Calculated properties

formula; space group; case; functional; remark; isotropic ¹³⁹La hyperfine coupling a [MHz]; axial ¹³⁹La hyperfine coupling b (A∥ = a + 2b) [MHz]
hexagonal La2O3; P-3m1; Hf on La's site next to Hf on La's site, charge +1, spin 1/2, about C1 symmetry, nucleus: La with 7 O at 2.39 to 2.63 Å, 4.01 Å from the atom with the most spin; r2SCAN on HSE06 geometries; "this charge is never the stable one; the isotropic part lacks core polarization"; 19.0; 0.55